{"formula": "sinoite (disilicon dinitride oxide)", "case": "La substitutional on Si", "xc": "G0W0@r²SCAN + r²SCAN relaxation energies", "remark": "less sure for a partly filled d or f shell; an unsure finite-size correction; a charge may not be stable; the host's gap may be too narrow; not converged with the cell's size; not checked against measurements", "(3-/2-) defect level above the top of the valence band [eV]": 6.82}
{"formula": "amorphous In-Ga-Zn oxide (In:Ga:Zn = 2:1:1)", "case": "H atom (of a hydroxyl; nearest O at 0.989 and 1.77 Å; its O has Zn at 2.04 Å (which has 4 O), Zn at 2.18 Å (4 O), In at 2.18 Å (6 O)) at interstitial H (charge -1; as a hydroxyl; nearest metals In at 2.5 Å, Zn at 2.5 Å, In at 2.6 Å, In at 2.6 Å and Zn at 2.7 Å)", "xc": "DFT (r2SCAN)", "remark": "such values missed their lab check, which had only other elements; a learned potential made the glass; metals trap two of the electrons, and in HSE06 such forms are almost never as stable as charge +1", "C_Q(²H) [MHz]": 0.220, "electric field gradient asymmetry parameter": 0.08}
{"formula": "alpha-quartz SiO2", "sg": "P3221", "case": "interstitial Pt, net spin 0 μB at charge 0 and 1 μB at charge -1", "xc": "hybrid DFT (HSE06)", "remark": "one charge is never the lowest (negative U)", "generalized coordinate change ΔQ, charge states 0/-1 [amu^½ Å]": 10.51, "max. atomic displacement, 0/-1 [Å]": 0.62}
{"formula": "dissociation of adsorbed BH₃ into adsorbed BH₂ and H on Ru(0001)", "xc": "harmonic transition-state theory on r²SCAN+rVV10//rev-vdW-DF2", "remark": "the same calculation in rev-vdW-DF2 missed its lab check on barriers", "lg(k_fwd/s⁻¹) at 200 °C": 11.2, "lg(k_fwd/s⁻¹) at 300 °C": 11.7, "lg(k_fwd/s⁻¹) at 400 °C": 12.0, "log10 of the backward rate constant in site⁻¹ s⁻¹ at 300 °C and unit coverages": 11.4, "log10 γ at 300 °C, γ = reaction probability per gas-surface collision": 0.0}
{"formula": "dissociation of adsorbed SiClI₂ into SiClI* and I* on Si-terminated Mo₃Si(110)", "xc": "harmonic transition-state theory on optB88-vdW//rev-vdW-DF2", "remark": "the same calculation in rev-vdW-DF2 missed its lab check on barriers", "lg(k_fwd/s⁻¹) at 200 °C": 10.6, "lg(k_fwd/s⁻¹) at 300 °C": 11.0, "lg(k_fwd/s⁻¹) at 400 °C": 11.2, "log10 of the backward rate constant in site⁻¹ s⁻¹ at 300 °C and unit coverages": 11.6}
{"formula": "amorphous Ga2O3", "case": "Ga atom (bonded to 4 O; 3.67 Å from the defect) at interstitial H (charge +1; as a hydroxyl; nearest metals Ga at 2.4 Å, Ga at 2.5 Å, Ga at 2.7 Å, Ga at 3.1 Å and Ga at 3.3 Å)", "xc": "HSE06 on r²SCAN geometries", "remark": "such values missed their lab check; a learned potential made the glass; includes a lasting rearrangement of the glass; the sign means little, as η is near 1", "⁷¹Ga quadrupolar coupling constant C_Q [MHz]": 23.0}
{"formula": "Ce-doped m-Hf₀.₂₅Zr₀.₇₅O₂ (P21/c), 3.12 cat% Ce", "case": "relaxed lattice parameters and positions (zero stress), one Zr₂₄Hf₇CeO₆₄ SQS, no configurational averaging", "xc": "DFT-LDA", "one third of the trace of the static dielectric tensor at fixed strain": 19.4, "smallest principal component of the clamped static dielectric tensor": 16.0, "intermediate principal static dielectric constant at constant strain": 20.2, "highest principal static relative permittivity at constant strain": 22.2}
{"formula": "gaseous WF2Cl4", "case": "name: tetrachlorodifluorotungsten", "xc": "ωB97M-V//ωB97X-D3(BJ)", "tungsten 5d content of the orbital containing the added electron in the relaxed negative ion [%]": 61, "chlorine 3p content of the orbital containing the added electron in the relaxed negative ion [%]": 36, "r.m.s. radius of the attached electron's orbital in the geometry-optimised anion [Å]": 1.8}
{"formula": "amorphous oxide with a metal composition of In:Ga:Zn = 2:1:3", "case": "O atom (bonded to 4 In; 3.26 Å from the defect) at interstitial H (charge -1; as H on metal; nearest metals Zn at 1.7 Å, In at 2.0 Å, Zn at 3.0 Å, In at 3.0 Å and Zn at 3.5 Å)", "xc": "LAK on r²SCAN geometries", "remark": "such values missed their lab check; a learned potential made the glass; usually not the lowest form at this charge; the sign means little, as η is near 1", "¹⁷O QCC (C_Q) [MHz]": -1.28}
{"formula": "step in which adsorbed IrCl₂ and adsorbed H react to give adsorbed IrCl and adsorbed HCl on Ir(111)", "xc": "optB88-vdW//rev-vdW-DF2", "remark": "the same calculation in rev-vdW-DF2 missed its lab check; a bond is so stretched that an adsorbate may be little more than its pieces", "E_TS − E_IS, with the reactants adsorbed separately as the initial state [eV]": 0.98}
{"formula": "clean Si(100)-p(2×2) surface with asymmetric dimers", "case": "O atom (bonded to C, and to Si of the surface) of intact adsorbed HCHO, adsorbate coverage of 0.85 per nm²", "xc": "r²SCAN on r²SCAN+rVV10 geometries", "ground-state QTAIM charge of O [e]": -1.33, "Bader charge on core-ionised O, counting the hole's positive charge [e]": -0.79, "change in adsorbate Bader electron population from the ground state to the core-hole state (overestimates electron transfer)": 0.36}
{"formula": "InGaZnO₄ in the amorphous phase", "case": "Zn atom (neighbours O at 1.90, 1.97 and 2.03 Å; H at 1.65 Å; nearest metal Ga at 2.97 Å; 1.65 Å from the defect) at an O vacancy holding two H (charge +2; as one H on metal and a hydroxyl; the missing O was bonded to 3 In and 1 Zn; nearest metals Zn at 1.7 Å, In at 2.2 Å, In at 2.3 Å, In at 2.5 Å and Zn at 3.0 Å)", "xc": "DFT (r2SCAN)", "remark": "such values missed their lab check; a learned potential made the glass", "electric quadrupole interaction constant C_Q(⁶⁷Zn) [MHz]": -20.3, "electric field gradient asymmetry parameter": 0.59}
{"formula": "AlCl adsorbate on Rh(111)", "xc": "RPBE//rev-vdW-DF2", "remark": "the same calculation in rev-vdW-DF2 missed its lab check on binding energies", "adsorption Gibbs free energy ΔG_ads(T, p) at T = 200 °C and p = 10 Pa, harmonic approximation [eV]": -1.69, "adsorption Gibbs free energy ΔG_ads(T, p) at T = 300 °C and p = 10 Pa, harmonic approximation [eV]": -1.46, "adsorption Gibbs free energy ΔG_ads(T, p) at T = 400 °C and p = 10 Pa, harmonic approximation [eV]": -1.23}
{"formula": "Si₃H₈* → SiH₃SiHSiH₃* + H* on Ru/Si-terminated RuSi(110) with the CsCl structure", "xc": "r²SCAN+rVV10//rev-vdW-DF2", "remark": "the same calculation in rev-vdW-DF2 missed its lab check; the surface itself rearranges; it probably has a faster way to split", "apparent activation barrier, referenced to the gas-phase reactant [eV]": -3.55}
{"formula": "gaseous IrCp(C2Me2)(CO)", "case": "name: (2-butyne)(carbonyl)(cyclopentadienyl)iridium", "xc": "r²SCAN-D4//ωB97X-D3(BJ)", "remark": "not checked against measurements", "ionisation energy (vertical) [eV]": 7.19, "ionization energy (adiabatic) [eV]": 6.80, "adiabatic electron affinity (rearranged anion) [eV]": 0.47, "VDE of the anion after isomerisation [eV]": 2.08}
{"formula": "B-decorated Σ17 [001](530) symmetric tilt GB of bcc-Mo", "case": "interstitial dopant, areal concentration 1.15×10¹⁸ m⁻²", "xc": "r²SCAN + Landauer transport", "remark": "this method missed its lab check on pure metals' clean boundaries; may not be converged", "solute-induced increase in specific grain boundary resistance [fΩ m²]": -0.044, "areal resistance [fΩ m²]": 0.816, "mean electron reflection probability [%]": 49.4, "G/A (Landauer) [×10¹⁵ S/m²]": 0.6057}